TiSe2 [R-3m] | r²SCAN+D3(BJ) | elastic constant C13 11.09 GPa | elastic constant C33 43.59 GPa | elastic constant C44 5.16 GPa | Poisson's ratio (Hill average) 0.287
C3H3BrN2O3 [P21/m], -1% biaxial strain in the (001) plane | rVV10 | energy relative to the unstrained cell 0.164 meV/atom | mean in-plane stress, positive in tension -0.238 GPa
La3Cu3Sb4 [I-43d, cubic], +1.5% (110) biaxial strain, out-of-plane dimension fixed | HSE06 hybrid DFT | calculated band gap 0.5 eV
ScInS3 [Cmc21] | r²SCAN+D3(BJ) | onset of strong absorption (10 per μm) 2.882 eV | reflectance at 589 nm 23.70 % | refractive index at 589 nm 2.897 | extinction coefficient at 589 nm 0.010 | refractive index at 193 nm 2.019 | extinction coefficient at 193 nm 1.592
Ti5Ga [Cmmm, orthorhombic] | SOGGA11 | density of states within about 0.2 eV of the Fermi level 1.380 states/eV per atom
InGaAl5P7 [R3m, rhombohedral] | r2SCAN meta-GGA | volume 21 Å³ per atom
ordered Hg0.75Zn0.25S0.25Te0.75 [R3m, rhombohedral] | DFT (PBEsol) | bulk modulus 45 GPa
InSb [Cmcm, orthorhombic], external pressure of 4 GPa | r2SCAN meta-GGA | longest distance from Sb to its first shell of neighbours 3.657 Å | change in volume -8.998 %